First-principles data

r2SCAN gives D022 Pd3In a magnetic moment per atom of 0.00 μ_B/atom.